{"compound": "PdSe₆Cl₂", "space_group": "P2₁/c", "system": "arsenic at the selenium position (site 1 of 3), substitution level 1/24", "method": "rVV10", "net spin magnetic moment per cell [Bohr magnetons]": 1, "maximum spin magnetic moment on a single atom [Bohr magnetons]": 0.353}